Simulation summary

TiSiN2O (space group #9), (001) biaxial strain, ε∥ = +2.4%, ε⊥ = 0 by HSE06+D3(BJ) -> calculated Eg 3.6 eV